According to PBEsol on HSE06 geometries, an O vacancy (charge +2; 1.9 Å into the amorphous SiO2 from the interface; nearest its centre are O at 2.3 Å, O at 2.6 Å and Si at 2.6 Å) in a stack of m-HfO2(001) on a-SiO2 (remark: atoms' shifts narrowly missed their lab check; one small model of the interface; includes a wider rearrangement of the stack) has a defect-induced initial-state O 1s CLS of a single atom at 3.9 Å from the centre of the defect of 0.17 eV, a defect-induced initial-state Si 2p CLS of a single atom at 3.9 Å from the centre of the defect of 0.67 eV, a defect-induced initial-state Si 2p CLS of a single atom at 4.0 Å from the centre of the defect of 0.60 eV, a defect-induced initial-state O 1s CLS of a single atom at 4.1 Å from the centre of the defect of 0.28 eV and a defect-induced initial-state Si 2p CLS of a single atom at 4.2 Å from the centre of the defect of 0.48 eV. At the PBEsol on HSE06 geometries level, an O vacancy (charge +2; 2.6 Å into the amorphous In2O3 from the interface; nearest its centre are O at 2.0 Å, In at 2.1 Å and O at 2.3 Å) in a stack of amorphous HfO2/amorphous In2O3 heterostructure (remark: atoms' shifts narrowly missed their lab check; one small model of the interface; includes a wider rearrangement of the stack) shows a defect-induced initial-state O 1s CLS of a single atom at 2.0 Å from the centre of the defect of 0.76 eV, a defect-induced initial-state In 3d CLS of a single atom at 2.1 Å from the centre of the defect of 0.47 eV, an initial-state ΔBE(O 1s) due to the defect (avg. of 2 atoms, 2.3 Å from defect center) of 0.53 eV, a defect-induced initial-state In 3d CLS of a single atom at 2.3 Å from the centre of the defect of 0.51 eV, a defect-induced initial-state In 3d CLS of a single atom at 2.4 Å from the centre of the defect of 0.32 eV and an initial-state ΔBE(O 1s) due to the defect (single atom, lower ΔBE of 2 site types 2.5 Å from defect center) of 0.44 eV. According to PBEsol on HSE06+D3(BJ) geometries, an O vacancy (charge +2; 6.2 Å into the amorphous HfO2 from the interface; nearest its centre are O at 2.3 Å, O at 2.3 Å and O at 2.4 Å) in a stack of amorphous HfO2/monolayer WS2 stack (remark: atoms' shifts narrowly missed their lab check; one small model of the interface; includes a wider rearrangement of the stack) has a defect-induced chemical shift of the oxygen 1s binding energy (initial state, one atom, higher-valued of 2 environments at 2.7 Å from the defect centre) of 0.44 eV, an initial-state ΔBE(Hf 4f) due to the defect (single atom, lower ΔBE of 2 site types 2.7 Å from defect center) of -0.10 eV, a defect-induced chemical shift of the hafnium 4f binding energy (initial state, one atom, higher-valued of 2 environments at 2.7 Å from the defect centre) of 0.11 eV, a defect-induced initial-state O 1s CLS of a single atom at 2.8 Å from the centre of the defect of 0.42 eV, a defect-induced initial-state Hf 4f CLS of a single atom at 3.0 Å from the centre of the defect of 0.22 eV and an initial-state ΔBE(O 1s) due to the defect (single atom, lower ΔBE of 2 site types 3.5 Å from defect center) of 0.15 eV. At the PBEsol on HSE06 geometries level, interstitial H (charge +1; 2.5 Å into the amorphous InGaZnO4 from the interface; nearest its centre are H at 0.0 Å, O at 1.0 Å and O at 1.7 Å) in a stack of amorphous SiO2/amorphous InGaZnO4 heterostructure (remark: atoms' shifts narrowly missed their lab check; one small model of the interface) shows a defect-induced initial-state O 1s CLS of a single atom at 2.6 Å from the centre of the defect of 0.02 eV, a defect-induced initial-state Si 2p CLS of a single atom at 2.8 Å from the centre of the defect of 0.35 eV, a defect-induced initial-state O 1s CLS of a single atom at 2.8 Å from the centre of the defect of 0.15 eV, an initial-state ΔBE(O 1s) due to the defect (single atom, lower ΔBE of 2 site types 3.0 Å from defect center) of 0.16 eV, a defect-induced chemical shift of the oxygen 1s binding energy (initial state, one atom, higher-valued of 2 environments at 3.0 Å from the defect centre) of 0.24 eV and a defect-induced initial-state O 1s CLS of a single atom at 3.3 Å from the centre of the defect of 0.15 eV. According to PBEsol on HSE06 geometries, an O vacancy with added F (charge +1; 2.8 Å into the amorphous In3GaZn2O8 from the interface; nearest its centre are F at 0.0 Å, In at 2.1 Å and Ga at 2.2 Å) in a stack of amorphous HfO2/amorphous In3GaZn2O8 heterostructure (remark: atoms' shifts narrowly missed their lab check; one small model of the interface) has a defect-induced initial-state O 1s CLS of a single atom at 3.6 Å from the centre of the defect of 0.30 eV and a defect-induced initial-state Ga 2p CLS of a single atom at 3.6 Å from the centre of the defect of 0.31 eV. According to PBEsol on HSE06 geometries, an N dangling bond (backed by three Ga) with O in place of the N (charge 0; 1.2 Å into the GaN from the interface at the N face (000-1) of GaN; nearest its centre are O at 0.0 Å, Ga at 1.9 Å and Ga at 1.9 Å) in a stack of Al2O3 film on the GaN(0001) substrate (remark: atoms' shifts narrowly missed their lab check; one small model of the interface; the glass has partly ordered) has a defect-induced initial-state O 1s CLS of a single atom at 3.6 Å from the centre of the defect of -0.08 eV. According to PBEsol on HSE06 geometries, an O vacancy with added N (charge +4; spin moment 1 μB; 1.5 Å into the amorphous Al2O3 from the interface; nearest its centre are N at 0.0 Å, O at 1.3 Å and O at 1.3 Å) in a stack of amorphous Al2O3/amorphous InGaZnO4 heterostructure (remark: atoms' shifts narrowly missed their lab check; one small model of the interface; includes a wider rearrangement of the stack; an unsure alignment; atoms move off their sites) has an initial-state ΔBE(O 1s) due to the defect (single atom, lower ΔBE of 2 site types 3.1 Å from defect center) of 0.58 eV, a defect-induced chemical shift of the oxygen 1s binding energy (initial state, one atom, higher-valued of 2 environments at 3.1 Å from the defect centre) of 1.22 eV, a defect-induced initial-state O 1s binding-energy shift averaged over 2 atoms 3.2 Å from the defect center (lower-valued of 2 site types at that distance) of 0.26 eV, a defect-induced chemical shift of the oxygen 1s binding energy (initial state, one atom, higher-valued of 2 environments at 3.2 Å from the defect centre) of 0.70 eV, a defect-induced initial-state Ga 2p CLS of a single atom at 3.2 Å from the centre of the defect of 0.23 eV and a defect-induced initial-state O 1s CLS of a single atom at 3.3 Å from the centre of the defect of 0.25 eV. According to PBEsol on HSE06 geometries, an O vacancy (charge +2; 0.6 Å into the amorphous In3GaZn2O8 from the interface; nearest its centre are O at 2.0 Å, Al at 2.0 Å and In at 2.3 Å) in a stack of amorphous Al2O3/amorphous In3GaZn2O8 heterostructure (remark: atoms' shifts narrowly missed their lab check; one small model of the interface; includes a wider rearrangement of the stack; atoms move off their sites) has a defect-induced initial-state O 1s CLS of a single atom at 3.5 Å from the centre of the defect of -0.49 eV, a defect-induced initial-state O 1s CLS of a single atom at 3.7 Å from the centre of the defect of -0.27 eV, a defect-induced initial-state In 3d CLS of a single atom at 3.8 Å from the centre of the defect of -0.03 eV and a defect-induced initial-state Zn 2p CLS of a single atom at 3.9 Å from the centre of the defect of 0.27 eV. According to PBEsol on HSE06 geometries, a Ge dangling bond (backed by two Si and one Ge) (charge -1; 0.7 Å into the Si0.5Ge0.5 from the interface; nearest its centre are Ge at 0.0 Å, Si at 2.5 Å and Si at 2.5 Å) in a stack of SiO2 on strain-free, (001)-oriented Si0.5Ge0.5 (remark: atoms' shifts narrowly missed their lab check; one small model of the interface; the alloy is an ordered stand-in) has a defect-induced chemical shift of the oxygen 1s binding energy (initial state, one atom, higher-valued of 2 environments at 3.4 Å from the defect centre) of -0.52 eV, an initial-state ΔBE(O 1s) due to the defect (single atom, lower ΔBE of 2 site types 3.5 Å from defect center) of -0.61 eV, a defect-induced chemical shift of the oxygen 1s binding energy (initial state, one atom, higher-valued of 2 environments at 3.5 Å from the defect centre) of -0.31 eV, a defect-induced initial-state Si 2p CLS of a single atom at 3.7 Å from the centre of the defect of -0.31 eV, a defect-induced initial-state Ge 2p CLS of a single atom at 3.8 Å from the centre of the defect of -0.34 eV and a defect-induced initial-state Si 2p CLS of a single atom at 3.8 Å from the centre of the defect of -0.36 eV. According to PBEsol on HSE06 geometries, interstitial H (charge +1; 1.5 Å into the amorphous SiO2 from the Si/SiO2 interface at the channel's lower face; nearest its centre are H at 0.0 Å, O at 1.0 Å and O at 2.0 Å) in a stack of Si(110)/SiO2/HfO2 stack (remark: atoms' shifts narrowly missed their lab check; one small model of the interface) has a defect-induced initial-state O 1s CLS of a single atom at 1.0 Å from the centre of the defect of 2.75 eV, a defect-induced initial-state O 1s CLS of a single atom at 2.0 Å from the centre of the defect of 0.83 eV, a defect-induced initial-state Si 2p CLS of a single atom at 2.3 Å from the centre of the defect of 1.00 eV, a defect-induced initial-state Si 2p CLS of a single atom at 2.4 Å from the centre of the defect of 0.84 eV, a defect-induced initial-state O 1s CLS of a single atom at 2.7 Å from the centre of the defect of 0.63 eV and a defect-induced initial-state O 1s CLS of a single atom at 2.8 Å from the centre of the defect of 0.40 eV. At the PBEsol on r2SCAN geometries level, F on O's site (2.4 Å into the monoclinic HfO2(010) from the electrode's outer plane; nearest its centre are F at 0.0 Å, Hf at 2.1 Å and Hf at 2.3 Å) in a stack of monoclinic HfO2(010) between Pt(111) electrodes (remark: atoms' shifts narrowly missed their lab check; one small model of the interface) shows an initial-state ΔBE(O 1s) due to the defect (single atom, lower ΔBE of 2 site types 3.6 Å from defect center) of 0.05 eV, a defect-induced chemical shift of the oxygen 1s binding energy (initial state, one atom, higher-valued of 2 environments at 3.6 Å from the defect centre) of 0.13 eV and a defect-induced initial-state Hf 4f CLS of a single atom at 3.6 Å from the centre of the defect of 0.10 eV. At the PBEsol on HSE06 geometries level, a Ga dangling bond (backed by two As and one O) with Si in place of the Ga (charge +2; 0.9 Å into the In0.5Ga0.5As from the interface; nearest its centre are Si at 0.0 Å, O at 1.6 Å and As at 2.3 Å) in a stack of cation-terminated In0.5Ga0.5As(001) capped with Al2O3 (remark: atoms' shifts narrowly missed their lab check; one small model of the interface; the alloy is an ordered stand-in; includes a wider rearrangement of the stack; the defect has rebonded away from its first site) shows a defect-induced initial-state O 1s CLS of a single atom at 1.6 Å from the centre of the defect of 1.00 eV, a defect-induced initial-state As 3d CLS of a single atom at 2.3 Å from the centre of the defect of 0.55 eV, a defect-induced initial-state As 3d CLS of a single atom at 2.4 Å from the centre of the defect of 0.90 eV, a defect-induced initial-state Al 2p CLS of a single atom at 3.4 Å from the centre of the defect of 0.64 eV, a defect-induced initial-state Ga 2p CLS of a single atom at 3.5 Å from the centre of the defect of 0.46 eV and a defect-induced initial-state In 3d CLS of a single atom at 3.8 Å from the centre of the defect of 0.56 eV.